DFT results

r²SCAN+rVV10, for the best-conducting or the mean polarisation gives CsPbSn4 [P6/mmm] a lowest plasmon energy for the electric field along the most conductive direction or averaged over directions of 10.38 eV. G0W0 from r²SCAN (with r²SCAN's spin-orbit coupling added) gives Zn4In2O7 [P63/mmc] a calculated direct QP gap (G₀W₀+SOC) of 2.60 eV and a calculated direct QP gap minus fundamental QP gap (G_0W_0, SOC included) of 0.01 eV.